Simulation summary

compound  symmetry  theory  remark  energy of mixing from KNaCd2Bi2 and KNaCd2As2 in the P4mm structure [meV/atom]
Bi3Cd4Na2K2As  I4mm  LAK  doubtful: it includes the strain energy of another functional's geometry  18.18